Calculated properties

MS-B86bl run on NiPt4Ag3 (P3m1, trigonal) (remark: doubtful: it includes the strain energy of another functional's geometry) finished: formation enthalpy = 0.06 eV/atom
r2SCAN run on Ti2RhNiAg2Al2 (Fmm2) finished: formation enthalpy = -0.33 eV/atom